Calculated properties

* Sr-Pd-Al compound Sr$_2$Pd$_2$Al (Fdd2, #43), (100)-oriented surface, film thickness 10.2 Å: optB88-vdW (remark: doubtful: it includes the strain energy of another functional's geometry) surface energy 0.9 J m-2